DFT results

A Ga atom (bonded to 4 O at 1.82 to 1.85 Å) in a-InGaZnO4 (pristine, quenched model 6) was studied in HSE06 on r2SCAN geometries (remark: such values missed their lab check; a learned potential made the glass), where its ⁷¹Ga C_Q equals 9.4 MHz.